First-principles data

B2 TiZn; r2SCAN+rVV10; formation energy per atom -0.23 eV per atom
Co$_{3}$Fe$_{2}$O$_{5}$(OH)$_{5}$ [P1, no. 1]; r2SCAN+rVV10; calculated electronic band gap 1.04 eV
BaSn$_{3}$ [P6$_{3}$/mmc, no. 194]; r2SCAN meta-GGA; formation energy per atom -0.49 eV per atom; vs measured: formation enthalpy = -46.5 kcal/mol (298 K)
Li4H2B4O9 [C2]; r2SCAN+rVV10; average volume per atom 7.2 Å³ per atom
barium monoferrite (BaFe$_{2}$S$_{4}$); r2SCAN meta-GGA; average volume per atom 23.0 Å³ per atom
CsCuNpTe3 [Cmcm]; r2SCAN+rVV10; largest atom-resolved magnetic moment 3.32 μ_B; magnetization 0.00 T; ferromagnetic stabilization energy relative to the lowest competing magnetic order -51 meV per magnetic atom
Zr2WMo3 [R-3m]; r2SCAN meta-GGA; average volume per atom 18.3 Å³ per atom
Ta$_{9}$H$_{7}$ [Imm2, no. 44]; r2SCAN meta-GGA; elastic shear modulus 71 GPa; Young's modulus 192 GPa
MnVO3 [Cc]; PBE+U; average volume per atom 10.8 Å³ per atom
AuInP$_{2}$ [C222$_{1}$, no. 20]; HSE06 hybrid DFT; calculated minimum direct band gap 2.54 eV
EuAuGe [Imm2]; r2SCAN meta-GGA; largest atom-resolved magnetic moment 6.83 μ_B; magnetization 1.24 T; modulus of the electron spin polarization P(E$_{F}$) 76 %; ferromagnetic stabilization energy relative to the lowest competing magnetic order 16 meV per magnetic atom
HfSeBr$_{2}$ [C2/m, no. 12]; HSE06 hybrid DFT; calculated minimum direct band gap 2.39 eV
KTiF$_{4}$ [Cmcm, no. 63]; r2SCAN meta-GGA; magnetic moment 0.00 μB/atom
LaAuZnGe [Amm2, no. 38]; r2SCAN meta-GGA; crystal density 9.08 g/cc; signed distance to the hull of all other phases (positive above) 0 meV atom⁻¹; energy of cohesion 3.93 eV per atom; Fermi-level density of states 0.42 per eV per atom
CsTcBr$_{3}$ [Pm-3m, no. 221]; HSE06 hybrid DFT; calculated minimum direct band gap 2.99 eV; crystal density 4.55 g/cc
BaMg$_{4}$SiAs$_{2}$ [R-3m, no. 166]; HSE06 hybrid DFT; calculated minimum direct band gap 1.77 eV
K$_{2}$FeCl$_{5}$ [P4/mmm, no. 123]; r2SCAN+U; formation energy per atom -1.65 eV per atom
LaFeZn4 [P63/mmc]; r2SCAN meta-GGA; magnetic moment 0.00 μB/atom
CoMnFe$_{2}$O$_{6}$ [R3, no. 146]; r2SCAN+U; signed distance to the hull of all other phases (positive above) 47 meV atom⁻¹
CeInGaH [P3m1, no. 156]; r2SCAN meta-GGA; formation energy per atom -0.51 eV per atom
ThMg$_{2}$C$_{2}$ [P-3m1, no. 164]; r2SCAN meta-GGA; crystal density 6.42 g/cc; signed distance to the hull of all other phases (positive above) 134 meV atom⁻¹; energy of cohesion 5.02 eV per atom
LiCaAlF$_{6}$ (LiCAF); r2SCAN meta-GGA; elastic shear modulus 39 GPa; Young's modulus 100 GPa; vs measured: Young's modulus = 96 GPa (trigonal, 300 K)
BaSrNH [R3m, no. 160]; r2SCANh; average volume per atom 21.8 Å³ per atom
Ca$_{2}$AuAs [Fm-3m, no. 225]; DFT (PBE); formation energy per atom -0.98 eV per atom